Calculated properties

HSE run on RbLiO (Pnma, No. 62), (110) slab, 9.2 Å thick layer (remark: doubtful: it includes the strain energy of another functional's geometry) finished: surface energy = 0.5 J/m2
r²SCAN run on SrMgAgSn2 (I-4m2), (100) surface, 13.8 Å film finished: surface energy = 0.8 J/m2
PET-OMat-S (machine-learned potential) run on CdO (P6_3/m, No. 176), (0001) slab, 5.6 Å thick layer finished: surface energy = 0.6 J/m2; vs measured: CdO (Fm-3m): mean surface energy 0.5 J/m² (rough surface enthalpy from heat of dissolution of powder, heat of solution calorimetry)
r²SCAN+rVV10 run on CuZnTe2 (P3m1, No. 156), (11-20) slab, 4.1 Å thick layer (remark: doubtful: it includes the strain energy of another functional's geometry) finished: surface energy = 0.4 J/m2
TM run on Pt4PdCu4 (I4/mmm), (110) surface, 11.3 Å film (remark: doubtful: it includes the strain energy of another functional's geometry) finished: surface energy = 2.3 J/m2
r²SCAN run on ZrNbNO3 (P2_1, No. 4), (100) slab, 14.9 Å thick layer finished: surface energy = 1.4 J/m2
PET-OMAD-S (machine-learned potential) run on SrCaPtAu (F-43m, No. 216), (110) slab, 7.6 Å thick layer finished: surface energy = 0.6 J/m2
PET-OMAD-S (machine-learned potential) run on Y2GaSi2 (Immm, No. 71), (100) slab, 4.0 Å thick layer finished: surface energy = 1.2 J/m2